Task: estimate the SevenNet-l3i5 (machine-learned potential) result for NdRh₃C (Pm3̄m).
Answer: E_f -0.43 eV atom⁻¹

Q: What does r2SCAN+D3(BJ)-ATM give for In₂SeS (P3̄m1) (P3m1-type order, 0% pairs of dissimilar atoms)?
A: The V/N is 28.2 Å^3/atom.

Task: estimate the LDA result for LaBi₂RuO₆ (R3).
Answer: DOS within ~0.2 eV of EF 0.525 states/eV per atom, spin polarization near EF -90.90 % and largest on-site spin moment 0.739 Bohr magnetons

Task: estimate the HSE06 result for BiAlO₃ (R3c) (lattice fixed to that of BiFeO₃).
Answer: theoretical smallest direct gap 4.245 eV

Q: What does PBEsol give for MnFeCo3Ni3 (P-4m2) (at 12 GPa)?
A: The theoretical band gap is 0.00 eV.

Task: estimate the PBEsol result for PbCdSe₂ (R3̄m).
Answer: C33 86.62 GPa, C44 30.34 GPa, Hill-averaged Poisson ratio 0.325, polycrystalline longitudinal sound velocity 3.489 km s⁻¹, transverse elastic wave velocity in the polycrystal 1.777 km s⁻¹ and Debye temperature ΘD from the average sound velocity 202.0 K

Q: What does PBE give for TiRhAl (P3m1) (remark: doubtful: differences from other cells or methods may come from unequal k-meshes, smearings or other settings)?
A: The bulk modulus B0 is 135 GPa.

Task: estimate the PBE result for Ni₂PCl (P4̄m2).
Answer: a 3.109 angstrom, length of lattice vector c 6.589 angstrom, ρ_calc 4.793 g/cc, mean nearest-neighbor separation 2.215 angstrom, minimum first-shell distance around P 2.163 angstrom and largest P–ligand distance in the first coordination shell 2.163 angstrom